Calculated properties

Within r2SCAN+rVV10, the reaction Si-Si + HCl → Si-Cl + H-Si of one molecule with one Si-Si bond in Si40O70 model of amorphous SiOₓ with x = 1.75 (at one 2.38 Å bond picked as typical, with the attacked Si bonded to 3 O and 1 Si, and the leaving Si to 3 O and 1 Si at angles of 107°, 108° and 118° to the bond, before the molecule comes) (remark: the glass is a bond-switching model) is found to have a Bader charge on the attacked Si atom of 2.44 e and a net atomic charge of the leaving Si from Bader analysis of 2.54 e.